Calculated properties

Crystal	Case	Functional	Remark	Result
amorphous Al2O3 with 7.2 OH per nm²	reaction O-H* + MoO2Cl2 → O-MoO2Cl* + HCl at a full inhibitor layer of hexanethiol (bound by HexSH + OH* → C6H13S* + H2O; 4.5 per nm²), 1.11 nm² cell	r2SCAN+rVV10	one patch of a glass that a learned potential made; the slab has a lower form	Bader partial charge on the reacting O atom in the transition-state structure -1.51 e; Bader partial charge on the reacting H atom in the transition-state structure 0.44 e; Bader partial charge on the reacting Mo atom in the transition-state structure 2.49 e; Bader partial charge on the reacting Cl atom in the transition-state structure -0.46 e
a-HfO2 with 6.7 OH/nm²	etch step HF(g) → F (on 1 Hf) + H (on 1 O) (HF splitting its H-F bond, starting over Hf and O), 1.19 nm² cell	r2SCAN+rVV10	one patch of a glass that a learned potential made	net Bader charge on the reacting O atom at the saddle point -1.37 e; net Bader charge on the reacting Hf atom at the saddle point 2.71 e; net Bader charge on the reacting F atom at the saddle point -0.79 e; net Bader charge on the reacting H atom at the saddle point 0.70 e
a-SiO2 (4.1 OH/nm²)	reaction O-H* + MoO2Cl2 → O-MoO2Cl* + HCl at a full inhibitor layer of butylphosphonic acid (bound by BuPO3H2 + OH* → PC4H10O3* + H2O; 3.4 per nm²), 1.45 nm² cell	r2SCAN+rVV10	an unconfirmed saddle; one patch of a glass that a learned potential made; the slab has a lower form	Bader partial charge on the reacting O atom in the transition-state structure -1.47 e; Bader partial charge on the reacting H atom in the transition-state structure 0.48 e; Bader partial charge on the reacting Mo atom in the transition-state structure 2.61 e; Bader partial charge on the reacting Cl atom in the transition-state structure -0.47 e
amorphous Ta2O5 with 4.7 OH groups per square nanometer and the Mo(CO)5 adsorbate left when Mo(CO)6 reacts and CO leaves	reaction Mo(CO)5* + H2 → Mo(CO)5(H2) (which leaves the surface), 1.27 nm² cell	r2SCAN+rVV10	one patch of a glass that a learned potential made; the slab has a lower form	Bader partial charge on the reacting O atom in the transition-state structure -1.25 e; Bader partial charge on the reacting Mo atom in the transition-state structure 1.44 e
a-InGaZnO4 (6.9 OH/nm²)	reaction O-H* + Hf(NMe2)4 → O-Hf(NMe2)3* + HNMe2 (Hf(NMe2)4 = tetrakis(dimethylamido)hafnium) at a full inhibitor layer of butanethiol (bound by BuSH + OH* → C4H9S* + H2O; 5.2 per nm²), less one molecule per cell,, 1.16 nm² cell	r2SCAN+rVV10	a surface atom is drawn up, over an unknown barrier; an unconfirmed saddle; one patch of a glass that a learned potential made; the slab has a lower form	Bader partial charge on the reacting O atom in the transition-state structure -1.28 e; Bader partial charge on the reacting H atom in the transition-state structure 0.54 e; Bader partial charge on the reacting Hf atom in the transition-state structure 2.47 e; Bader partial charge on the reacting N atom in the transition-state structure -1.24 e
a-TiO2 (4.1 OH/nm²)	reaction O-H* + Ru(tmm)(CO)3 → O-Ru(CO)3(tmm·H)* (Ru(tmm)(CO)3 = tricarbonyl(trimethylenemethane)ruthenium) at a full inhibitor layer of bis(dimethylamino)dimethylsilane (bound by SiMe2(NMe2)2 + H* → SiC4H12N* + C2H7N; 2.0 per nm²), less one molecule per cell,, 1.46 nm² cell	r2SCAN+rVV10	one patch of a glass that a learned potential made	Bader partial charge on the reacting O atom in the transition-state structure -1.20 e; Bader partial charge on the reacting H atom in the transition-state structure 0.59 e; Bader partial charge on the reacting Ru atom in the transition-state structure 0.95 e; Bader partial charge on the reacting C atom in the transition-state structure -0.14 e
β-Si3N4(0001) with 6.0 OH and 6.0 NH per nm²	reaction O-H* + SiMe3(NMe2) → O-SiMe3* + HNMe2 (SiMe3(NMe2) = (dimethylamino)trimethylsilane), 1.50 nm² cell	r2SCAN+rVV10	the saddle covers only part of the step; the slab has a lower form	Bader partial charge on the reacting O atom in the transition-state structure -1.68 e; Bader partial charge on the reacting H atom in the transition-state structure 0.39 e; Bader partial charge on the reacting Si atom in the transition-state structure 3.01 e; Bader partial charge on the reacting N atom in the transition-state structure -1.16 e
monoclinic ZrO2(-111), hydroxylated (4.5 bridging OH per nm²)	reaction O-H* + MoO2Cl2 → O-MoO2Cl* + HCl at a full inhibitor layer of bis(dimethylamino)dimethylsilane (bound by SiMe2(NMe2)2 + H* → SiC4H12N* + C2H7N; 2.3 per nm²), 1.33 nm² cell	r2SCAN+rVV10	an unconfirmed saddle; the reference layer relaxed to a lower form	Bader partial charge on the reacting O atom in the transition-state structure -1.26 e; Bader partial charge on the reacting H atom in the transition-state structure 0.60 e; Bader partial charge on the reacting Mo atom in the transition-state structure 2.54 e; Bader partial charge on the reacting Cl atom in the transition-state structure -0.70 e
clean (110) facet of W	reaction [C5H7O2]* + Mo(MeCp)(CO)2(NO) → [C5H7O2]Mo(MeCp)(CO)(NO)* + CO (Mo(MeCp)(CO)2(NO) = dicarbonyl(methylcyclopentadienyl)(nitrosyl)molybdenum) at a full inhibitor layer of acetylacetone (enol) (bound by Hacac → C5H7O2* + ½ H2; 2.7 per nm²), 1.48 nm² cell	r2SCAN+rVV10	a spectator ligand has slipped on or left its metal; an unconfirmed saddle	Bader partial charge on the reacting O atom in the transition-state structure -1.21 e; Bader partial charge on the reacting Mo atom in the transition-state structure 1.59 e; Bader partial charge on the reacting C atom in the transition-state structure -0.09 e
clean (0001) facet of Ru	reaction [C6H15O3Si]* + Ru(EtCp)2 → EtCp* + [C6H15O3Si]Ru(EtCp)* (Ru(EtCp)2 = bis(ethylcyclopentadienyl)ruthenium) at a full inhibitor layer of trimethoxy(propyl)silane (bound by Si(nPr)(OMe)3 → SiC6H15O3* + ½ H2; 1.9 per nm²), 1.57 nm² cell	r2SCAN+rVV10	-	Bader partial charge on the reacting O atom in the transition-state structure -1.37 e
Cu2O(100) with a bridging OH density of 5.6 nm⁻², as a model of the native oxide on Cu	reaction O-H* + Ru(C6H6)(chd) → O-Ru(C6H6)(chd·H)* (Ru(C6H6)(chd) = (benzene)(1,3-cyclohexadiene)ruthenium), 1.43 nm² cell	r2SCAN+rVV10	-	Bader partial charge on the reacting O atom in the transition-state structure -1.10 e; Bader partial charge on the reacting H atom in the transition-state structure 0.11 e; Bader partial charge on the reacting Ru atom in the transition-state structure 0.81 e; Bader partial charge on the reacting C atom in the transition-state structure -0.05 e
a-MoO3 with 4.1 OH/nm² (Mo native oxide model)	reaction Ru(tmm)(CO)3 → Ru(tmm)(CO)2* + CO (Ru(tmm)(CO)3 = tricarbonyl(trimethylenemethane)ruthenium), 1.46 nm² cell	r2SCAN+rVV10	its electronic state is in doubt; may be too low, as electrons probably enter the slab's coarsely sampled conduction band; one patch of a glass that a learned potential made	Bader partial charge on the reacting O atom in the transition-state structure -0.84 e; Bader partial charge on the reacting Ru atom in the transition-state structure 0.94 e; Bader partial charge on the reacting C atom in the transition-state structure 1.15 e